Calculated properties

amorphous In-Ga oxide (In:Ga = 1:1), In atom (neighbours O at 2.07, 2.10, 2.14, 2.25 and 2.31 Å; nearest metal Ga at 3.28 Å; 3.21 Å from the defect) at an O vacancy (charge +2; the missing O was bonded to 3 In; nearest metals In at 2.7 Å, In at 2.7 Å, Ga at 2.8 Å, In at 2.9 Å and In at 3.2 Å); r²SCAN ΔSCF (remark: not checked against measurements; a learned potential made the glass; without the cell's charged background, about 0.2 eV higher per unit of positive charge); In 3d core-level binding energy shift relative to the In average in the defect-free film: 0.68 eV
a-In-Zn-O (cation ratio In:Zn = 1:5), Zn atom (bonded to 4 O; to 5 O without the defect; 2.26 Å from the defect) at an O vacancy (charge +2; the missing O was bonded to 4 Zn; nearest metals Zn at 1.9 Å, Zn at 1.9 Å, Zn at 2.1 Å, Zn at 2.3 Å and Zn at 3.4 Å); LAK on r²SCAN geometries (remark: such values missed their lab check; a learned potential made the glass; includes a lasting rearrangement of the glass); ⁶⁷Zn NQCC (C_Q): 37.5 MHz
GaAs(110) surface carrying 3.0 adsorbed fluorine atoms per nm², with no adsorbates beforehand, removal of one surface atom as AsF3(g), 1.35 nm² supercell; r²SCAN+rVV10 (remark: not checked against measurements; a rebuilt layer, which a real surface needn't reach; an upper bound); ΔE_rem (minimum over sites found, any ligands supplied by the surface): 4.79 eV
β-Ga₂O₃, point defect S_O, O site with 3 Ga ligands, mean bond length 1.91 Å, net spin moment 0 μB when the charge is +2 and 1 μB when it is +1; HSE06 (remark: a lower electronic state was found; one charge is never the lowest (negative U); one vibration describes it poorly; the host also self-traps holes; such barriers missed their lab check, and real ones can be far lower); ΔEb for hole capture, q = +1 (classical, from potential energy curves along the configuration coordinate): 0.10 eV
HCOOH adsorbed on Ru(0001) precovered with 1.3 hfac per nm², 1.59 nm² cell, hfac: hexafluoroacetylacetonate; RPBE//rev-vdW-DF2 (remark: the same calculation in rev-vdW-DF2 missed its lab check on clean surfaces; an adsorbed state may be short-lived); adsorption energy E_ads (negative = bound): -0.29 eV
H added to a regular As-As bond near the interface of Al₂O₃ on the As-terminated (001) face of GaAs, 1.0 Å beneath the top (001) surface of GaAs, As-terminated, in contact with Al₂O₃, interface 1; HSE06 (remark: one site in one model; a metastable level; this method missed its lab check); Fermi level position above the GaAs VBM where the stable charge state changes between 0 and -1: 0.18 eV
H-terminated Si₀.₅Ge₀.₅(100)-(2×1) with one H per dimer atom, etch step (*Ge)2(*SiH)Ge• + HBr(g) → (*Ge)2(*SiH)GeBr + H(g) (the dangling bond taking Br from HBr), cell area 1.22 nm²; HSE06-D3(BJ)//r²SCAN+rVV10 with a CCSD(T) cluster correction (remark: this method missed its lab check on barriers; a lower path may exist; no saddle was found; one random arrangement of the alloy; semilocal DFT tends to lower or remove radicals' barriers); activation energy from the adsorbed state: 0.75 eV
distorted, bare (100) slab of cubic TaN, surface N atom (bonded to 5 Ta, and to Hf of the adsorbate; 0.5 Å below the adsorbate-free surface's top heavy atom) beside intact adsorbed HfI4, coverage 0.65 × 10¹⁴ cm⁻²; r²SCAN ΔSCF on r²SCAN+rVV10 geometries (remark: its lab check passed, but had no case like this; the thin slab distorts; the surface is metastable, as it has a lower form; the slab is probably too thin, so it may be 0.4 eV off); N 1s core-level binding energy (CLBE, Fermi-level reference, aligned to one measured peak): 398.20 eV; N 1s relative binding energy (substrate line set to zero): -0.22 eV; initial-state contribution to the N 1s core-level shift relative to the substrate peak: -0.23 eV; ΔBE_final(N 1s) vs. substrate peak: 0.01 eV